Q: What does r2SCAN+rVV10 give for the reaction O-H* + Ni(acac)2 → O-Ni(acac)* + Hacac (first ligand exchange) on hydroxylated α-Al2O3(0001), with 15.3 bridging OH per nm² (1.37 nm² cell)?
A: The d(H–O) at the TS (bond formed) is 1.00 Å, the d(Ni–O) at the TS (bond formed) is 2.07 Å, the d(O–H) at the TS (bond cleaved) is 1.86 Å, the R(Ni-O) in the transition-state geometry, shorter of the two bonds broken is 2.02 Å, the TS bond length of the longer of the two Ni–O bonds that are cleaved is 3.25 Å and the lower-bound estimate of the transition structure's imaginary frequency is 55 cm^-1.

Task: estimate the r2SCAN+rVV10 result for the reaction O-H* + O-Hf(OtBu)3* → (O)2Hf(OtBu)2* + tBuOH (later ligand exchange; following O-H* + Hf(OtBu)4 → O-Hf(OtBu)3* + tBuOH; the grafted Hf is bonded to two O of the surface) on hydroxylated HfO2 (monoclinic) (-111), 2.3 terminal + 2.3 bridging OH/nm^2 (1.31 nm² cell) (remark: the saddle may be that of another motion).
Answer: d(H–O) at the TS (bond formed) 0.97 Å, d(Hf–O) at the TS (bond formed) 2.20 Å, d(O–H) at the TS (bond cleaved) 2.32 Å, R(Hf-O) in the transition-state geometry, shorter of the two bonds broken 2.31 Å, TS bond length of the longer of the two Hf–O bonds that are cleaved 3.98 Å and lower-bound estimate of the transition structure's imaginary frequency 118 cm^-1

Task: estimate the r2SCAN+rVV10 result for the reaction N-H* + Zr(OMe)4 → N-Zr(OMe)3* + MeOH (first ligand exchange) on β-Si3N4(0001) slab with 6.0 NH2 and 6.0 NH surface sites per nm² (1.50 nm² cell).
Answer: TS bond length of the new H-O bond 1.15 Å, TS bond length of the new Zr-N bond 2.22 Å, TS bond length of the scissile N-H bond 1.38 Å, TS bond length of the scissile Zr-O bond 2.30 Å and lower bound on the imaginary barrier frequency ω‡ 700 cm^-1

Task: estimate the r2SCAN+rVV10 result for the reaction O-H* + O-Sb(OEt)2* → (O)2Sb(OEt)* + EtOH (later ligand exchange; following O-H* + Sb(OEt)3 → O-Sb(OEt)2* + EtOH; the grafted Sb is bonded to one O of the surface) on OH-covered a-SiO2 with 4.1 OH nm⁻² (1.45 nm² cell) (remark: one patch of a glass that a learned potential made).
Answer: d(H–O) at the TS (bond formed) 1.12 Å, d(Sb–O) at the TS (bond formed) 2.51 Å, d(O–H) at the TS (bond cleaved) 1.32 Å, d(Sb–O) at the TS (bond cleaved) 2.10 Å and lower-bound estimate of the transition structure's imaginary frequency 346 cm^-1